Within r2SCAN+rVV10, HfCoPdSn (#216) is found to have a largest atomic moment of 1.55 μB, a magnetisation of 0.00 T, a size of the spin polarisation at Fermi level of 0.00 % and a lead of parallel spins over the best other order of -57 meV per magnetic atom.
Within r2SCAN meta-GGA, the (10-1) surface plane of Bi2RuO6 (#15) is found to have an ionization potential of 6.03 eV.
Within r2SCAN meta-GGA, AuRuO2 (#36) is found to have an energy of formation of -0.84 eV per atom.
Sc2GaN3 (#36) was studied in r2SCAN meta-GGA, where its net moment equals 0.00 μB per atom.
Ca2Cu2Te3 (#12) was studied in r2SCAN meta-GGA, where its volume equals 26.8 Å³ per atom.
Within r2SCAN meta-GGA, CaAgTe2 (#12) is found to have a volume of 31.7 Å³ per atom.
Within r2SCAN+rVV10, MoSe (#139) is found to have a net moment of 0.00 μB per atom.
The (210) surface plane of TiMo2Si (#131) was studied in r2SCAN meta-GGA, where its work function equals 4.34 eV.
AlRuO4 (P2/c) was studied in r2SCAN meta-GGA, where its shear modulus equals 129 GPa and its Young's modulus equals 328 GPa.
As measured, TbFeO3 (Pnma) has a density of 7.66 g/cm³ (orthorhombic perovskite). Within r2SCAN meta-GGA, TbFeO3 (Pnma) is found to have a density of 7.75 g/cm³ and an energy above competing phases of -7 meV/atom.
Within r2SCAN meta-GGA, MnPtGe (#62) is found to have an energy of formation of -0.48 eV per atom.
Within r2SCAN+U, Mn3MoO6 (#146) is found to have a gain of a spin spiral over the lowest collinear order of 0.0 meV per magnetic atom, a twist of the spin spiral of 0 ° per nm and an angle from collinear of the spiral's nearest spins that turn of 0.00 °.